Computed values

- 1st intermediate of aq. Si-C cleavage by HF (Si(NH2)3-CH2SiH3, cluster model for SiCN), 3 further explicit waters, etchant at 1 mol/L, associative path; at this point: adduct: ωB97M-V/SMD//B3LYP-D4 Si–C(leaving group) Wiberg bond index 0.75, IAO charge on the central Si atom 1.71 e, leaving-carbon IAO charge -1.11 e, Si–F Wiberg index for the newly created bond 0.46
- second transition state in the aqueous cleavage of the Si-C bond of Si(CH2SiH3)(OH)2-CH2SiH3 (a cluster model of SiC or SiCO) by HF2⁻, 3 further explicit waters, etchant at 1 mol/L, associative path; at this point: Si-C breaks and 3 H transfers: ωB97M-V/SMD//B3LYP-D4 Si–C(leaving group) Wiberg bond index 0.15, IAO charge on the central Si atom 1.84 e, leaving-carbon IAO charge -1.22 e
- first transition state in the aqueous cleavage of the Si-C bond of SiF-CH2 at a corner of the cage Si4(CH2)6, whose other corners bear H (a cluster model of SiC) by water, 3 further explicit waters, in pure water, associative path; at this point: Si-O forms: ωB97M-V/SMD//B3LYP-D4 Si–C(leaving group) Wiberg bond index 0.74, IAO charge on the central Si atom 1.57 e, leaving-carbon IAO charge -1.09 e, WBI(Si–O, forming) 0.41
- third transition state in the aqueous cleavage of the Si-C bond of Si(OSiH3)3-CH3 (a cluster model of a low-k organosilicate) by NH2O⁻, 3 further explicit waters, etchant at 1 mol/L, associative path; at this point: Si-C breaks and H transfer: ωB97M-V/SMD//B3LYP-D4 Si–C(leaving group) Wiberg bond index 0.32, IAO charge on the central Si atom 1.74 e, leaving-carbon IAO charge -0.93 e